Calculated properties

crystal; space group; method; remark; result
film of YCuO₂(101̄0) on SrH₂(100); -; r2SCAN+rVV10; -; "work of separation 1.17 J/m2; minimum distance across the interface d_min 1.91 Å; interface dipole potential -0.236 eV"
BaSnO₃(110)/ZnAl₂S₄(110) interface; -; r2SCAN+rVV10 with HSE06 band edges; -; "valence band offset Ev(BaSnO₃) − Ev(ZnAl₂S₄) -1.55 eV; conduction band offset Ec(BaSnO₃) − Ec(ZnAl₂S₄) -2.38 eV"
Zn(0001) on HfO2(101) (tetragonal zirconia structure); -; r2SCAN+rVV10 with HSE06 band edges; -; Schottky barrier height for electrons 1.91 eV
InOCl on Cu2WS4; -; r2SCAN+rVV10 with HSE06 band edges; -; conduction band offset Ec(InOCl) − Ec(Cu₂WS₄) -0.582 eV
Fm-3m ScAs(100) on Fdd2 TiP2S6(100); -; r2SCAN+rVV10; -; "minimum distance across the interface d_min 2.65 Å; interface dipole potential -0.853 eV"
Na₃OCl(100) contacted by hexagonal C(0001); -; r2SCAN+rVV10 with HSE06 band edges; this method failed a lab check: a barrier's change between two metals on one substrate; "Schottky barrier height for electrons 2.59 eV; Schottky barrier height for holes 1.07 eV"
Cu₂S(101)/Ge(100) interface; -; r2SCAN+rVV10 with HSE06 band edges; -; "valence band offset Ev(Cu₂S) − Ev(Ge) -0.762 eV; conduction band offset Ec(Cu₂S) − Ec(Ge) -0.116 eV"
film of Bi₃Se₄(0001) on GaO₂H(100); -; r2SCAN+rVV10; this method failed a lab check: work of separation; work of separation 0.229 J/m2
InSb₀.₁₂₅P₀.₈₇₅/Mg₀.₅₆₂₅Zn₀.₄₃₇₅Se heterostructure on a (110) InP substrate; -; HSE06 with spin–orbit coupling; -; "valence band offset Ev(InP₀.₈₇₅Sb₀.₁₂₅) − Ev(Zn₀.₄₃₇₅Mg₀.₅₆₂₅Se) 1.30 eV; theoretical band gap Eg of InSb0.125P0.875 0.959 eV; theoretical band gap Eg of Mg0.5625Zn0.4375Se 2.79 eV"
Pnma Sn2S3(001) on R-3m Bi2Te3(0001); -; r2SCAN+rVV10; -; "work of separation 0.232 J/m2; minimum distance across the interface d_min 3.59 Å; interface dipole potential 0.184 eV"
Co1 Hf3 Si3; C2/m; r²SCAN; -; "crystal density 10.16 g/cc; decomposition energy ΔEd (compound minus competing phases) 1 meV/atom; cohesive energy per atom 6.28 eV per atom; DOS at the Fermi level 0.35 per eV per atom"
film of CuAlS₂(110) on KBr(110); -; r2SCAN+rVV10; -; "work of separation 0.406 J/m2; minimum distance across the interface d_min 2.37 Å; interface dipole potential 1.41 eV"